Calculated properties

Formula  Symmetry  Functional  Result
RhTe3  Im-3  r2SCAN+rVV10  formation enthalpy -0.18 eV/atom
Cs2Be3S4  Ibam  HSE06  net magnetic moment μ 0.00 μB per atom